gaseous As(OEt)3, name: triethoxyarsine / G0W0@ωB97X-D3(BJ)//ωB97X-D3(BJ) / IE of occupied level 13, numbered from the top with degenerate levels merged: 16.2 eV / IE of occupied level 14, numbered from the top with degenerate levels merged: 16.5 eV / IE of occupied level 15, numbered from the top with degenerate levels merged: 19.0 eV
gaseous TiCl2(NMe2)2, name: dichlorobis(dimethylamido)titanium / G0W0@ωB97X-D3(BJ)//ωB97X-D3(BJ) (remark: not checked against measurements) / IE of occupied level 13, numbered from the top with degenerate levels merged: 16.0 eV / IE of occupied level 14, numbered from the top with degenerate levels merged: 16.4 eV / IE of occupied level 15, numbered from the top with degenerate levels merged: 20.4 eV / IE of occupied level 16, numbered from the top with degenerate levels merged: 23.3 eV / IE of occupied level 17, numbered from the top with degenerate levels merged: 23.6 eV / IE of occupied level 18, numbered from the top with degenerate levels merged: 27.7 eV
gaseous Ru(Me-amd)(CO)2, name: dicarbonyl(N,N'-dimethylacetamidinato)ruthenium / G0W0@ωB97X-D3(BJ)//ωB97X-D3(BJ) (remark: not checked against measurements) / IE of occupied level 13, numbered from the top with degenerate levels merged: 14.8 eV / IE of occupied level 14, numbered from the top with degenerate levels merged: 15.1 eV / IE of occupied level 15, numbered from the top with degenerate levels merged: 15.1 eV / IE of occupied level 16, numbered from the top with degenerate levels merged: 15.4 eV / IE of occupied level 17, numbered from the top with degenerate levels merged: 15.7 eV / IE of occupied level 18, numbered from the top with degenerate levels merged: 16.3 eV
gaseous W(CO)2(NH3), name: amminedicarbonyltungsten / G0W0@ωB97X-D3(BJ)//ωB97X-D3(BJ) (remark: not checked against measurements) / IE of occupied level 13, numbered from the top with degenerate levels merged: 16.7 eV / IE of occupied level 14, numbered from the top with degenerate levels merged: 17.6 eV / IE of occupied level 15, numbered from the top with degenerate levels merged: 19.2 eV / IE of occupied level 16, numbered from the top with degenerate levels merged: 30.3 eV / IE of occupied level 17, numbered from the top with degenerate levels merged: 32.2 eV
gaseous CF3CO, name: trifluoroacetyl radical / G0W0@ωB97X-D3(BJ)//ωB97X-D3(BJ) (remark: not checked against measurements) / IE of occupied level 13, numbered from the top with degenerate levels merged: 22.2 eV / IE of occupied level 14, numbered from the top with degenerate levels merged: 25.2 eV / IE of occupied level 15, numbered from the top with degenerate levels merged: 35.1 eV / IE of occupied level 16, numbered from the top with degenerate levels merged: 39.2 eV
gaseous AsMe2(OiPr), name: isopropoxydimethylarsine / G0W0@ωB97X-D3(BJ)//ωB97X-D3(BJ) / IE of occupied level 13, numbered from the top with degenerate levels merged: 19.3 eV
gaseous VHEt3, name: triethylhydridovanadium / G0W0@ωB97X-D3(BJ)//ωB97X-D3(BJ) (remark: not checked against measurements) / IE of occupied level 13, numbered from the top with degenerate levels merged: 14.6 eV / IE of occupied level 14, numbered from the top with degenerate levels merged: 14.9 eV / IE of occupied level 15, numbered from the top with degenerate levels merged: 15.4 eV / IE of occupied level 16, numbered from the top with degenerate levels merged: 19.9 eV / IE of occupied level 17, numbered from the top with degenerate levels merged: 23.8 eV
gaseous Ru(OH)2, name: dihydroxoruthenium / G0W0@ωB97X-D3(BJ)//ωB97X-D3(BJ) (remark: not checked against measurements) / IE of occupied level 13, numbered from the top with degenerate levels merged: 13.7 eV / IE of occupied level 14, numbered from the top with degenerate levels merged: 15.5 eV / IE of occupied level 15, numbered from the top with degenerate levels merged: 15.9 eV / IE of occupied level 16, numbered from the top with degenerate levels merged: 16.7 eV / IE of occupied level 17, numbered from the top with degenerate levels merged: 17.3 eV / IE of occupied level 18, numbered from the top with degenerate levels merged: 29.6 eV
gaseous ZrCp(NH2)2, name: diamido(cyclopentadienyl)zirconium / G0W0@ωB97X-D3(BJ)//ωB97X-D3(BJ) (remark: not checked against measurements) / IE of occupied level 13, numbered from the top with degenerate levels merged: 25.1 eV / IE of occupied level 14, numbered from the top with degenerate levels merged: 26.8 eV / IE of occupied level 15, numbered from the top with degenerate levels merged: 34.8 eV / IE of occupied level 16, numbered from the top with degenerate levels merged: 35.7 eV
gaseous Co(NH2)(cod), name: amido(1,5-cyclooctadiene)cobalt / G0W0@ωB97X-D3(BJ)//ωB97X-D3(BJ) (remark: not checked against measurements) / IE of occupied level 13, numbered from the top with degenerate levels merged: 10.0 eV / IE of occupied level 14, numbered from the top with degenerate levels merged: 10.3 eV / IE of occupied level 15, numbered from the top with degenerate levels merged: 11.6 eV / IE of occupied level 16, numbered from the top with degenerate levels merged: 11.6 eV / IE of occupied level 17, numbered from the top with degenerate levels merged: 11.6 eV / IE of occupied level 18, numbered from the top with degenerate levels merged: 11.8 eV
gaseous SnCl2Br, name: bromodichlorotin / G0W0@ωB97X-D3(BJ)//ωB97X-D3(BJ) (remark: not checked against measurements) / IE of occupied level 13, numbered from the top with degenerate levels merged: 24.3 eV / IE of occupied level 14, numbered from the top with degenerate levels merged: 24.9 eV / IE of occupied level 15, numbered from the top with degenerate levels merged: 25.4 eV
gaseous SiMe3(CH2Ph), name: (benzyl)trimethylsilane / G0W0@ωB97X-D3(BJ)//ωB97X-D3(BJ) / IE of occupied level 13, numbered from the top with degenerate levels merged: 16.9 eV / IE of occupied level 14, numbered from the top with degenerate levels merged: 18.9 eV / IE of occupied level 15, numbered from the top with degenerate levels merged: 19.5 eV
gaseous HfCl3(acac), name: (acetylacetonato)trichlorohafnium / G0W0@ωB97X-D3(BJ)//ωB97X-D3(BJ) (remark: not checked against measurements) / IE of occupied level 13, numbered from the top with degenerate levels merged: 14.6 eV / IE of occupied level 14, numbered from the top with degenerate levels merged: 15.2 eV / IE of occupied level 15, numbered from the top with degenerate levels merged: 15.2 eV / IE of occupied level 16, numbered from the top with degenerate levels merged: 15.7 eV / IE of occupied level 17, numbered from the top with degenerate levels merged: 15.8 eV / IE of occupied level 18, numbered from the top with degenerate levels merged: 16.3 eV
gaseous Y(NH2)(OEt)2, name: amidodiethoxoyttrium / G0W0@ωB97X-D3(BJ)//ωB97X-D3(BJ) (remark: not checked against measurements) / IE of occupied level 13, numbered from the top with degenerate levels merged: 24.7 eV / IE of occupied level 14, numbered from the top with degenerate levels merged: 28.9 eV / IE of occupied level 15, numbered from the top with degenerate levels merged: 32.0 eV / IE of occupied level 16, numbered from the top with degenerate levels merged: 32.5 eV
gaseous ScCl2(OEt), name: dichloro(ethoxo)scandium / G0W0@ωB97X-D3(BJ)//ωB97X-D3(BJ) (remark: not checked against measurements) / IE of occupied level 13, numbered from the top with degenerate levels merged: 24.4 eV / IE of occupied level 14, numbered from the top with degenerate levels merged: 30.6 eV / IE of occupied level 15, numbered from the top with degenerate levels merged: 39.9 eV
gaseous Hf(iPr)(OMe)3, name: isopropyltrimethoxohafnium / G0W0@ωB97X-D3(BJ)//ωB97X-D3(BJ) (remark: not checked against measurements) / IE of occupied level 13, numbered from the top with degenerate levels merged: 15.4 eV / IE of occupied level 14, numbered from the top with degenerate levels merged: 15.7 eV / IE of occupied level 15, numbered from the top with degenerate levels merged: 18.2 eV / IE of occupied level 16, numbered from the top with degenerate levels merged: 21.8 eV / IE of occupied level 17, numbered from the top with degenerate levels merged: 21.9 eV / IE of occupied level 18, numbered from the top with degenerate levels merged: 23.9 eV
gaseous TaCl4(SMe), name: tetrachloro(methanethiolato)tantalum / G0W0@ωB97X-D3(BJ)//ωB97X-D3(BJ) (remark: not checked against measurements) / IE of occupied level 13, numbered from the top with degenerate levels merged: 24.6 eV / IE of occupied level 14, numbered from the top with degenerate levels merged: 24.8 eV / IE of occupied level 15, numbered from the top with degenerate levels merged: 25.5 eV
gaseous CuF(dmap), name: (1-dimethylamino-2-propoxo)fluorocopper / G0W0@ωB97X-D3(BJ)//ωB97X-D3(BJ) (remark: not checked against measurements) / IE of occupied level 13, numbered from the top with degenerate levels merged: 12.8 eV / IE of occupied level 14, numbered from the top with degenerate levels merged: 13.0 eV / IE of occupied level 15, numbered from the top with degenerate levels merged: 13.0 eV / IE of occupied level 16, numbered from the top with degenerate levels merged: 13.5 eV / IE of occupied level 17, numbered from the top with degenerate levels merged: 13.6 eV / IE of occupied level 18, numbered from the top with degenerate levels merged: 13.7 eV
gaseous BH2(NHtBu), name: (tert-butylamino)borane / G0W0@ωB97X-D3(BJ)//ωB97X-D3(BJ) / IE of occupied level 13, numbered from the top with degenerate levels merged: 19.1 eV
gaseous SiMe2(iPr), name: isopropyldimethylsilicon / G0W0@ωB97X-D3(BJ)//ωB97X-D3(BJ) (remark: not checked against measurements) / IE of occupied level 13, numbered from the top with degenerate levels merged: 22.1 eV / IE of occupied level 14, numbered from the top with degenerate levels merged: 22.6 eV / IE of occupied level 15, numbered from the top with degenerate levels merged: 24.7 eV